With MACE-MPA-0+D3(BJ) (machine-learned potential), we obtain for MgCd2HgTe4 in P3m1 an elastic stiffness constant C44 of 9.22 GPa, a Hill-averaged Poisson ratio of 0.368, a polycrystalline longitudinal sound velocity of 3.033 km/s, a vt (polycrystal) of 1.387 km/s and a Debye temperature ΘD from the average sound velocity of 142.7 K.